First-principles data

compound; symmetry; case; theory; remark; result
tetragonal HfO₂; -; -; r2SCAN+rVV10; -; "average surface energy of the equilibrium crystal shape 1.59 J m-2; area fraction of the dominant facet family in the Wulff shape 46 %; particle flatness (Wulff model) 1.2; elongation of the crystal's equilibrium form 1; sphericity of the Wulff shape 0.913; E_f of a 5 nm nanoparticle -3.679 eV/atom"
B2 AlNi; Pm3̄m, no. 221; -; DFT-PBEsol; -; "average surface energy of the equilibrium crystal shape 1.815 J m-2; particle flatness (Wulff model) 1; elongation of the crystal's equilibrium form 1; sphericity of the Wulff shape 0.91; E_f of a 5 nm nanoparticle -0.495 eV/atom"
Zr₃NaTe₆; P3̄1m, no. 162; -; r2SCAN+rVV10; -; "average surface energy of the equilibrium crystal shape 0.389 J m-2; area fraction of the dominant facet family in the Wulff shape 35 %; particle flatness (Wulff model) 1.93; elongation of the crystal's equilibrium form 1; sphericity of the Wulff shape 0.85; E_f of a 5 nm nanoparticle -0.980 eV/atom"
Ga₂Zn₃Cu₄; P4/mmm, no. 123; -; r2SCAN+rVV10; -; "average surface energy of the equilibrium crystal shape 1.44 J m-2; area fraction of the dominant facet family in the Wulff shape 38 %; particle flatness (Wulff model) 1.065; elongation of the crystal's equilibrium form 1; sphericity of the Wulff shape 0.93; E_f of a 5 nm nanoparticle 0.050 eV/atom"
CdSc₂N; P6₃/mmc, no. 194; -; DFT-r2SCAN; -; "average surface energy of the equilibrium crystal shape 1.25 J m-2; area fraction of the dominant facet family in the Wulff shape 41 %; particle flatness (Wulff model) 1; elongation of the crystal's equilibrium form 1.12; sphericity of the Wulff shape 0.93; E_f of a 5 nm nanoparticle -0.995 eV/atom"
Ta2Nb6W; I4/mmm; -; DFT-r2SCAN; -; "average surface energy of the equilibrium crystal shape 2.49 J m-2; area fraction of the dominant facet family in the Wulff shape 28 %; particle flatness (Wulff model) 1.05; elongation of the crystal's equilibrium form 1; sphericity of the Wulff shape 0.95; E_f of a 5 nm nanoparticle 0.326 eV/atom"
Sc₅N₄; C2/m, no. 12; -; DFT-r2SCAN; -; "average surface energy of the equilibrium crystal shape 1.367 J m-2; area fraction of the dominant facet family in the Wulff shape 67 %; particle flatness (Wulff model) 1.01; elongation of the crystal's equilibrium form 1.03; sphericity of the Wulff shape 0.81; E_f of a 5 nm nanoparticle -1.792 eV/atom"
IrMoTi₂; Fm3̄m, no. 225; -; DFT-r2SCAN; with most of the surface rearranged; "average surface energy of the equilibrium crystal shape 2.68 J m-2; particle flatness (Wulff model) 1; elongation of the crystal's equilibrium form 1; sphericity of the Wulff shape 0.97; E_f of a 5 nm nanoparticle -0.368 eV/atom"
stannite-type InZn₂CuSe₄; -; -; DFT-r2SCAN; -; "average surface energy of the equilibrium crystal shape 0.44 J m-2; area fraction of the dominant facet family in the Wulff shape 57 %; particle flatness (Wulff model) 1; elongation of the crystal's equilibrium form 1.05; sphericity of the Wulff shape 0.921; E_f of a 5 nm nanoparticle -0.615 eV/atom"
Hg₂GeSe₄; I4̄, no. 82; -; DFT-r2SCAN; with most of the surface rearranged; "average surface energy of the equilibrium crystal shape 0.32 J m-2; particle flatness (Wulff model) 1.29; elongation of the crystal's equilibrium form 1; sphericity of the Wulff shape 0.939; E_f of a 5 nm nanoparticle -0.224 eV/atom"
SnCoDy; Pnma, no. 62; -; DFT-PBEsol; -; "average surface energy of the equilibrium crystal shape 1.33 J m-2; area fraction of the dominant facet family in the Wulff shape 37 %; particle flatness (Wulff model) 1.046; elongation of the crystal's equilibrium form 1.19; sphericity of the Wulff shape 0.94; E_f of a 5 nm nanoparticle -0.330 eV/atom"
Ga₂Ir₂La; P4/nmm, no. 129; face: (0 0 1); DFT-r2SCAN; -; "average surface energy of the equilibrium crystal shape 1.41 J m-2; area fraction of the dominant facet family in the Wulff shape 46 %; particle flatness (Wulff model) 1; elongation of the crystal's equilibrium form 1.02; sphericity of the Wulff shape 0.95; E_f of a 5 nm nanoparticle -0.613 eV/atom"